Calculated properties

Crystal, Space group, Case, Functional, Remark, Work function [eV]
intermetallic TaSn, #198, "(001) surface, thickness t = 8.1 Å", GGA-PBEsol, -, 4.2
intermetallic Rh3Pd, #139, "(100) surface, thickness t = 5.7 Å", r2SCAN+rVV10, -, 5.1
intermetallic FePd2Cu, #139, "(100) surface, thickness t = 5.8 Å", TASK, -, 4.1
HfAuAg, P4/nmm, "(100) surface, 8.6 Å film", GGA-PBEsol, -, 3.8
intermetallic Ti3MoGa2, #123, "(110) surface, thickness t = 9.0 Å", r²SCAN, -, 4.5
MnNi3, I4/mmm, "(100) surface, 7.0 Å film", GGA-PBEsol, -, 4.7
intermetallic Ta4MoCr, #123, "(110) surface, thickness t = 11.2 Å", HSE06, -, 4.8
Sc3Ir2Cu, Cmmm, "(100) surface, 4.6 Å film", LDA, -, 3.2
Sc5Ag4Al, P4/mmm, "(110) surface, 7.2 Å film", r²SCAN, -, 3.7
intermetallic CaRuSn, -, "slab model of the (100) surface, thickness ≈ 9 Å, indices referred to the ordered cell, Cd substituted for the outermost Ca", EV93, doubtful: a label or description may not fit the structure that was computed, 3.8
intermetallic RhCu4Al5, -, "slab model of the (110) surface, ≈9-Å-thick layer, film plane {310} in the underlying cubic frame, outermost Cu exchanged for Ag", MGGAC, -, 4.2
intermetallic Rh3Ga, #221, "(111) surface, thickness t = 6.6 Å", r2SCAN+SOC, -, 4.9